First-principles data

HSE06 gives La incorporated on the Mo sublattice in 2H-MoS2 a nearest-neighbor La-S distance (charge state 0) of 2.68 angstrom, a distance of the La atom from the lattice site, charge 0 of 0.01 angstrom, a nearest-neighbor La-S distance (charge state -1) of 2.68 angstrom, a distance of the La atom from the lattice site, charge -1 of 0.01 angstrom, a nearest-neighbor La-S distance (charge state -2) of 2.68 angstrom and a distance of the La atom from the lattice site, charge -2 of 0.02 angstrom.